Simulation summary

Compound, Symmetry, System, Functional, d_min(V–V) [angstrom], Minimum interatomic distance r_min for V-Si pairs [angstrom], d_min(Si–Si) [angstrom]
VSi2, "P6222, No. 180", "random vacancies on the V sublattice, 3.2 per 100 lattice sites, or 10% of the V sites", DFT-PBEsol, 3.04, 2.45, 2.40